First-principles data

PBE run on 6H-SiC in P63mc, Sb substituting for Si (site 2 of 3), 1 in 24 finished: lattice parameter a = 3.121 angstrom, c-axis length = 15.30 angstrom, average nearest-neighbor distance at the 4-coordinate dopant site = 2.067 angstrom, ΔV/V (per-atom volumes) = 1.825 %
PBE run on (001)-oriented GeSiO4 surface in P2/c, t_film = 9.3 Å finished: ionisation energy = 7.44 eV